{"compound": "amorphous In2O3 (a-In2O3)", "system": "O atom (bonded to 3 In; 3.07 Å from the defect) (the lower in coupling of 2 such) at an O vacancy holding one H (charge +1; as H on metal; the missing O was bonded to 4 In; nearest metals In at 1.9 Å, In at 2.2 Å, In at 2.3 Å, In at 2.5 Å and In at 3.7 Å)", "method": "HSE06 on r2SCAN geometries", "remark": "such values missed their lab check; a learned potential made the glass", "nuclear quadrupole coupling constant C_Q of ¹⁷O [MHz]": 4.08}
{"compound": "non-crystalline InGaZnO4 formed by cooling at 270 kelvin per picosecond", "system": "O atom (of a hydroxyl; neighbours Zn at 1.95 Å (which has 4 O), Zn at 2.11 Å (5 O), In at 2.35 Å (5 O); H at 0.972 Å; 0.97 Å from the defect) at interstitial H (charge -1; as a hydroxyl; nearest metals Zn at 2.4 Å, Zn at 2.5 Å, In at 2.7 Å, In at 2.8 Å and Ga at 3.2 Å)", "method": "LAK ΔSCF on r2SCAN geometries", "remark": "a learned potential made the glass; metals trap two of the electrons, and in HSE06 such forms are almost never as stable as charge +1; without the cell's charged background, about 0.2 eV higher per unit of positive charge", "ΔE_B(O 1s) with respect to the pristine-film O average [eV]": 1.52}
{"compound": "amorphous SiO2 with 4.1 OH per nm²", "system": "etch step (*O)2Si(OH)2 + HF(g) + H2O(g) → (*O)2SiF(OH) + H2O(g) + H2O(g) (HF replacing OH, with H2O as the proton's relay), at a site where one Si atom starts bonded to O at 1.60, O at 1.63, O at 1.64, O at 1.64 Å, 1.45 nm² cell", "method": "r2SCAN+rVV10", "remark": "one patch of a glass that a learned potential made; one site of one small amorphous model; the surface is metastable, as it has a lower form", "ZPE correction to E_a (from the adsorbed state) [eV]": 0.01, "difference in zero-point vibrational energy between the transition state and the separated reactants [eV]": 0.18, "ZPE correction to ΔE_coads of both molecules before reaction [eV]": 0.17, "ZPVE correction to ΔE_rxn (separated products relative to separated reactants) [eV]": 0.00}
{"compound": "scandium trialuminide", "space_group": "Pm-3m", "system": "vacancy-mediated migration of Ge, Al-substitutional, in a pair with V_Al, rich limits at Δμ_i = 0 or zero vacancy formation energy, whichever is reached first, without other compounds", "method": "PBEsol on r2SCAN geometries", "remark": "the same calculation in r2SCAN missed its lab check; diffusion in real samples may be far faster", "activation energy of diffusion with equilibrium vacancies, Al-rich [eV]": 2.47, "activation energy of diffusion with equilibrium vacancies, Sc-rich [eV]": 1.84}
{"compound": "OH-terminated m-HfO2(-111) (terminal OH: 2.3 nm⁻², bridging OH: 2.3 nm⁻²)", "system": "surface Hf atom (bonded to 7 O; 1.9 Å below the adsorbate-free surface's top heavy atom) beside reacted ClF3 (split into ClF2 (on Hf) and F (on Hf)), areal coverage of 0.76 per square nanometer", "method": "PBEsol ΔSCF on r2SCAN+rVV10 geometries", "remark": "its lab check passed, but had no case like this; its calibration, in a metal, may not carry over; other products may be lower; less sure for a transition metal in a compound", "BE(Hf 4f7/2) relative to E_vac of the surface prior to adsorption (single-line experimental calibration) [eV]": 21.12}
{"compound": "gaseous Zn(CF3)", "system": "name: (trifluoromethyl)zinc", "method": "ωB97X-D3(BJ)", "distance between Zn and C [angstrom]": 2.089}
{"compound": "dissociation of adsorbed AlH(N(CH3)3) into adsorbed AlH and adsorbed N(CH3)3 on Pt(111)", "method": "RPBE//rev-vdW-DF2", "remark": "a pose with a barely broken bond is lower", "activation barrier relative to the adsorbed reactant [eV]": 0.58}
{"compound": "polar orthorhombic (Pca2_1) HfO2, Gd on 12.5% of cation sites, Ge on 6.25% of cation sites, compensating O vacancies on 3.12% of O sites", "system": "unstressed, disorder represented by a single Hf26Gd4Ge2O62 quasirandom cell", "method": "DFT (LDA)", "remark": "not checked against measurements", "one third of the trace of the optical dielectric tensor": 5.00}